pristine rhodium (111) substrate, surface Rh atom (bonded to 9 Rh, and to 2 C of the adsorbate; 0.2 Å above the adsorbate-free surface's top heavy atom) beside intact adsorbed C2H4, coverage 1.01 × 10¹⁴ cm⁻²
functional: r²SCAN ΔSCF on r²SCAN+rVV10 geometries
binding energy of the Rh 3d5/2 photoemission line (zero at the Fermi level, calibrated using one measured line): 307.28 eV
Rh 3d5/2 CLS relative to the substrate component: 0.06 eV
initial-state contribution to the substrate-referenced rhodium 3d5/2 binding-energy shift: -0.21 eV
final-state contribution to the Rh 3d5/2 core-level shift relative to the substrate peak: 0.27 eV

InGaZnO4 (amorphous), O atom (neighbours Ga at 1.91 Å (which has 4 O), In at 2.08 Å (4 O), In at 2.16 Å (5 O), Zn at 2.25 Å (6 O); 2.68 Å from the defect) at an O vacancy (charge +1; the missing O was bonded to 2 In and 2 Ga; nearest metals In at 2.0 Å, Ga at 2.1 Å, Ga at 2.3 Å, In at 2.6 Å and Zn at 2.9 Å)
functional: LAK on r²SCAN geometries
remark: not checked against measurements; a learned potential made the glass; it may ionize in a larger cell; this form is never the stable one in HSE06
oxygen-17 isotropic hyperfine coupling (HFC): -60.2 MHz
¹⁷O hyperfine coupling A_xx (smallest-magnitude principal value): -53.1 MHz
principal ¹⁷O hyperfine coupling constant of intermediate magnitude: -53.3 MHz
largest-magnitude principal value of the ¹⁷O hyperfine tensor: -74.3 MHz

TaBr5 + AlI3 → AlBrI3 + TaBr4 reaction with all species adsorbed on Al-terminated Al3Ta(110)
functional: harmonic transition-state theory on rev-vdW-DF2
remark: this method missed its lab check on barriers; further bonds break past the saddle
log10(k_f/s⁻¹) at 200 °C, per site at unit coverages: 5.3
log10(k_f/s⁻¹) at 300 °C, per site at unit coverages: 6.5
log10(k_f/s⁻¹) at 400 °C, per site at unit coverages: 7.4

amorphous mixed oxide of indium, gallium and zinc in the atomic proportions 1:3:6, O atom (bonded to 2 Ga and 1 Zn; to 2 Ga and 2 Zn without the defect; 3.04 Å from the defect) at an O vacancy (charge +2; the missing O was bonded to 1 In, 2 Ga and 1 Zn; nearest metals Zn at 2.3 Å, In at 2.6 Å, Ga at 2.8 Å, Ga at 2.9 Å and Ga at 3.1 Å)
functional: LAK on r²SCAN geometries
remark: such values missed their lab check; a learned potential made the glass; the sign means little, as η is near 1
electric quadrupole coupling constant C_Q of the O-17 nucleus: 4.18 MHz

dissociative (e,2e) reaction of gas-phase TeO2Br2 leading to atomic Br and rearranged TeO2Br⁺
functional: r²SCAN-D4//ωB97X-D3(BJ)
remark: not checked against measurements
thermodynamic threshold (T = 0 K): 11.25 eV

aqueous conversion of [Ni(SO3)(H2O)5] (octahedral, triplet, ligand bound by 1 O) to [Ni(SO3)(H2O)4] (octahedral, triplet, ligand bound by 2 O), balanced by liquid water; ligand, in any protonation state: sulfite
functional: r²SCAN-D4/SMD//B3LYP-D4 with no outer waters
remark: not checked against measurements
change in standard Gibbs free energy at 25 °C: 8.5 kJ mol⁻¹

Bi-doped Si3Ge (P-4m2, 1.5×10²¹ cm⁻³, 4.17% of Si sites substituted), ordered alloy, periodic array of neutral dopants, site beside 2 Si and 2 Ge, at the undoped r2SCAN lattice, site symmetry mm2, no spin-orbit coupling
functional: r2SCAN
remark: not checked against measurements; another form is close in energy, and other methods may prefer it
number of free electrons donated by each dopant atom: 1

amorphous HfO2 with 6.7 OH per nm², reaction O-H* + Hf(MeCp)2Me(OMe) → O-Hf(MeCp)2(OMe)* + CH4 (Hf(MeCp)2Me(OMe) = methoxo(methyl)bis(methylcyclopentadienyl)hafnium) at a full inhibitor layer of trimethoxy(propyl)silane (bound by Si(nPr)(OMe)3 + H* → SiC5H13O2* + CH4O; 2.5 per nm²), less one molecule per cell,, 1.19 nm² cell
functional: rev-vdW-DF2//r²SCAN+rVV10
remark: not checked against measurements; a spectator ligand has slipped on or left its metal; one patch of a glass that a learned potential made
ΔE_TS (vs. separated reactants): 1.08 eV
E_TS − E_IS, with the adsorbed state as initial state (IS): 2.05 eV
shift of the transition-state energy by the inhibitor, inhibited less uninhibited surface, each at its best site: 1.48 eV

BMe3 adsorbed on bare Ir(111), molecularly adsorbed at 0.98 per nm²
functional: r²SCAN+rVV10
remark: this method missed its lab check; at best metastable, as a reacted form is lower in r2SCAN+rVV10
binding energy to the surface (negative if bound): -0.60 eV

SiHCl3 adsorbed on α-cristobalite SiO2(101) with 2.4 OSiMe3 and 2.4 OH per nm², coverage 0.61 per nm², intact
functional: r²SCAN+rVV10
remark: one of several forms of this termination
total Bader charge summed over the adsorbate atoms, net of nuclear charge: 0.00 e
VL shift upon adsorption: 0.05 eV

bare cubic TaN(100), distorted, Cl atom (bonded to Si, and to Ta of the surface) of intact adsorbed SiMe3Cl, coverage 0.65 per nm²
functional: r²SCAN ΔSCF on r²SCAN+rVV10 geometries
remark: its lab check passed, but had no case like this; the thin slab distorts; the surface is metastable, as it has a lower form; the slab is probably too thin, so it may be 0.4 eV off; at best metastable, as a reacted form is lower; the hole is probably overscreened in this small cell
binding energy of the Cl 2p3/2 photoemission line (zero at the Fermi level, calibrated using one measured line): 201.36 eV

bare CoSi2(111), ending in a Si-Co-Si trilayer, surface Co atom (bonded to 7 Si, and to Al of the adsorbate; 0.6 Å below the adsorbate-free surface's top heavy atom) beside intact adsorbed AlCl3, coverage 0.91 per nm²
functional: RPBE ΔSCF on r²SCAN+rVV10 geometries
remark: its lab check passed, but had no case like this; its calibration, in a metal, may not carry over
binding energy of the Co 2p3/2 photoemission line (zero at the Fermi level, calibrated using one measured line): 778.77 eV

pristine ruthenium (0001) substrate, Cl atom (bonded to Ti, and to 2 Ru of the surface; one of 2 alike) of intact adsorbed TiCl4, coverage 0.99 × 10¹⁴ cm⁻²
functional: RPBE ΔSCF on r²SCAN+rVV10 geometries
remark: its lab check passed, but had no case like this
binding energy of the Cl 2p3/2 photoemission line (zero at the Fermi level, calibrated using one measured line): 198.96 eV

Si-I, substitutional nitrogen dopant (N(Si))
functional: HSE06
remark: this method missed its lab check on levels
ZPL position for electron capture by a center of charge +1: 0.76 eV
Franck–Condon relaxation energy on electron trapping by the +1 charge state: 0.28 eV
average vibrational quantum for electron capture by a centre of charge +1: 21 meV
lower-bound estimate of the Huang–Rhys parameter S for electron trapping in charge state +1: 13.7
classical NMP barrier (e⁻ capture, initial charge state +1): 0.20 eV
emission peak energy for radiative electron capture in charge state +1: 0.48 eV

orthorhombic TiSi2 (Fddd), indium-on-silicon substitution (In(Si))
functional: r2SCAN
Bader charge on In: -0.11 e
local magnetic moment on In: 0.0 μ_B
relaxation volume ΔV_rel: 11.1 Å3
closest In-Si contact: 2.65 angstrom
closest In-Ti contact: 2.66 angstrom

initially clean wurtzite ZnO(10-10) surface after adsorption of 6.0 HF molecules per nm², 1.34 nm^2 surface supercell
functional: RPBE//r²SCAN+rVV10
remark: a rebuilt layer, which a real surface needn't reach
change in vacuum level on surface modification, aligned to the potential in the slab interior: 0.85 eV

clean (111) surface of platinum, HfCl4 adsorbed on a full inhibitor layer of butanethiol (bound by BuSH → C4H9S* + ½ H2; 5.4 per nm²), simulation cell cross-section 1.67 nm²
functional: transition-state theory on optB88-vdW//r²SCAN+rVV10
remark: not checked against measurements; with estimated vibrations
log10 of the molecular desorption rate constant in s⁻¹ at 150 °C: 11.8
log10 of the molecular desorption rate constant in s⁻¹ at 250 °C: 12.7

gas-phase dissociative ionization e⁻ + ZrMeF2 → ZrMeF + F⁺ + 2 e⁻
functional: B2GP-PLYP-D3(BJ)//ωB97X-D3(BJ)
remark: not checked against measurements; a ground state's spin is unsure
thermodynamic threshold (T = 0 K): 24.35 eV

hydrogenated amorphous SiCN with 21 atomic percent hydrogen (simulated as Si46N32C26H28), reaction Si-H + H2O → Si-OH + H2 of one molecule with one Si-H bond, at one 1.49 Å bond picked for a low transition state and for a low product, with the attacked Si bonded to 1 H and 3 N, and the leaving H to 1 Si
functional: r²SCAN+rVV10
remark: this method missed its lab check on reaction energies; the glass is a bond-switching model; this glass's gap and easiest reactions may be those of defects
E_products − E_reactants (free molecule and empty glass as reactants, byproduct removed to the gas phase): -1.37 eV

silicon on the Al sublattice at the Σ5 (310)[001] symmetric tilt grain boundary in L1₂-ordered Al3Sc, solute coverage 0.95 atoms/nm²
functional: RPBE
remark: not checked against measurements
E_seg at the most stable site vs. the same site type in bulk Al3Sc (negative if bound): -0.50 eV

zinc-blende SiGe (F-43m), interstitial Hf, an ordered alloy, in the lowest form on its migration path
functional: PBEsol
remark: not checked against measurements
ΔV_rel (q = +1, E_F = E_V): 15.6 Å3
relaxation volume for q = +1, E_F at the CBM: 12.5 Å3

an isolated pair of neutral B and Cr atoms, lowest electronic state found, head-on collision, by centre-of-mass energy
functional: scalar-relativistic CCSD(T)
remark: not checked against measurements
r_min(E = 1 eV): 1.443 angstrom
r_min(E = 3 eV): 1.312 angstrom
r_min(E = 10 eV): 1.106 angstrom
r_min(E = 30 eV): 0.903 angstrom
r_min(E = 100 eV): 0.689 angstrom
r_min(E = 300 eV): 0.4981 angstrom

reaction of SiH2Cl2 with (CH3)3CNH2 to form SiHCl2NHC(CH3)3 and H2 in the gas phase
functional: CCSD(T)//ωB97X-D3(BJ)
remark: the same calculation in ωB97M-V missed its lab check on activation energies
activation enthalpy ΔH‡ at 298 K for the singlet pathway from isolated reactants: 138.4 kJ mol⁻¹

substitutional hydrogen on an oxygen site (H_O) in amorphous In2O3
functional: HSE06
remark: a learned potential made the glass; not checked against measurements; only 7 of 21 sites gave a value; leaves out levels buried in the valence band; some of its traps are shallow in r2SCAN, and may ionise in a larger cell
site-to-site standard deviation of the filled Kohn-Sham defect level, q = -1: 0.33 eV

pair of neutral Li and Ne atoms in vacuum, lowest electronic state found, relative to the separated-atom limit
functional: scalar-relativistic MP2
remark: not checked against measurements
interatomic potential energy U(r) at r = 0.25 Å: 483.5 eV
interatomic potential energy U(r) at r = 0.3 Å: 326.3 eV
interatomic potential energy U(r) at r = 0.35 Å: 233.0 eV
interatomic potential energy U(r) at r = 0.4 Å: 175.2 eV
interatomic potential energy U(r) at r = 0.45 Å: 138.1 eV
interatomic potential energy U(r) at r = 0.5 Å: 112.2 eV

pristine cobalt (0001) substrate, surface Co atom (bonded to 9 Co, and to Cl of the adsorbate; 0.1 Å above the adsorbate-free surface's top heavy atom; one of 7 alike) beside reacted Si2Cl6 (split into Cl3Si2 (on Co) and 3 × Cl (on Co)), coverage 1.19 × 10¹⁴ cm⁻²
functional: PBEsol ΔSCF on r²SCAN+rVV10 geometries
remark: its lab check passed, but had no case like this; other products may be lower; about the mean of a spin-split line
Co 2p3/2 CLS relative to the substrate component: -0.28 eV

a 3-layer stack of MoS2 in AbA BcB CaC stacking, sites lettered from the bottom, anions in capitals
functional: r²SCAN+rVV10
remark: not checked against measurements
computed band-gap energy: 1.1 eV

V_O in amorphous Ga-Zn-O (Ga:Zn = 2:1 at. ratio), E_F at CBM, ½O2 as reference state, 168-atom structure no. 6
functional: HSE06
remark: a learned potential made the glass; not checked against measurements
ΔE_f(min) + ΔE_m(long-range) for charge state +2: 5.14 eV

first transition state in the aqueous cleavage of the Si-O bond of Si(OH)3-OPO(OH)2 (a cluster model of phosphosilicate glass) by H3PO4, 3 further explicit waters, etchant at 1 mol/L, associative path; at this point: Si-O forms
functional: ωB97M-V/SMD//B3LYP-D4
Wiberg bond index of the Si–O bond to the leaving group: 0.63
intrinsic atomic orbital (IAO) charge on the Si center: 1.92 e
leaving O atom charge (IAO): -0.97 e
Wiberg index of the developing Si···O bond: 0.25

Hf(NEt2)4 adsorbed on 4H-SiC(0001), with one OH on each top Si atom, molecularly adsorbed at 0.56 per nm²
functional: ωB97M-V//r²SCAN+rVV10
remark: not checked against measurements; an idealized termination
binding energy to the surface (negative if bound): -1.04 eV

clean (110) surface of molybdenum, reaction [C2H5O]* + MoO2Cl2 → Cl* + [C2H5O]MoO2Cl* at a full inhibitor layer of ethanol (bound by EtOH → C2H5O* + ½ H2; 5.9 per nm²), simulation cell cross-section 1.54 nm²
functional: optB88-vdW//r²SCAN+rVV10
remark: not checked against measurements; other bonds change too
reaction energy from the separated reactants to the adsorbed products: -2.93 eV

RuAl (CsCl prototype), Σ5 (310)[001] symmetric tilt GB, Sn on Ru site, replacing ruthenium 3.2 Å from the grain-boundary plane, one solute atom for every 0.84 nm²
functional: r2SCAN
remark: not checked against measurements
solute segregation energy, referenced to a substitutional site in bulk RuAl (negative values favour segregation): 0.58 eV